Calculated properties

Compound  Space group  Theory  Formation energy per atom [eV atom⁻¹]
CsYS4  P4/nbm, tetragonal  r2SCAN+rVV10  -1.47
RbNaAgSb  P2_1/m, monoclinic  r2SCAN+rVV10  -0.44
Li3MnPtO6  C2  r²SCAN  -1.65
La2Zn2Al  C2/m, monoclinic  r²SCAN  -0.40
Rb2RuF6  P-3m1  r²SCAN  -2.60
Pd5PbSb  P4/mmm, tetragonal  r²SCAN  -0.36
Ba2Cu6P3  P-62m, hexagonal  r²SCAN  -0.53
YMg3Au4  P4/mmm, tetragonal  r²SCAN  -0.68
PbCd2Cl6  P-31m  r2SCAN+rVV10  -1.42
LiMoO2  C2/m, monoclinic  r2SCAN+U  -2.06
RbTl2Cu2F7  I4/mmm, tetragonal  r²SCAN  -2.08
InV(PO4)2  C2/m, monoclinic  r2SCAN+U  -2.46
Ba2AgAu3Ga4  P-4m2, tetragonal  r²SCAN  -0.56
Ba3Ga2Si3  Cmcm, orthorhombic  r²SCAN  -0.45
La6CO2N3  C2/m, monoclinic  r²SCAN  -1.86
Co5CuGa4  P4/mmm, tetragonal  r²SCAN  -0.09
NiNpSn2O8  Cmmm, orthorhombic  r2SCAN+U  -2.18
Hf5Ni2Pt  Ibam, orthorhombic  r²SCAN  -0.52
CuGa5Se8  P-42m  r²SCAN  -0.67
CsKLi4Sb2  Pmm2, orthorhombic  r2SCAN+rVV10  -0.68
RbK2PuO5  Immm, orthorhombic  r²SCAN  -2.28
RbAg2CuTe2  C2/m, monoclinic  r2SCAN+rVV10  -0.42
ScZr3  Pmm2  r²SCAN  0.00
CaY3Cu4  R-3m, rhombohedral  r²SCAN  -0.16